amorphous In-Zn-O with In:Zn = 5:1, O atom (bonded to 4 In; 3.04 Å from the defect) at an O vacancy holding two H (charge +2; as one H on metal and a hydroxyl; the missing O was bonded to 3 In; nearest metals In at 2.1 Å, In at 2.1 Å, In at 2.3 Å, In at 3.4 Å and In at 3.6 Å) by HSE06 on r2SCAN geometries (remark: such values missed their lab check; a learned potential made the glass; includes a lasting rearrangement of the glass) → nuclear quadrupole coupling constant C_Q of ¹⁷O -1.54 MHz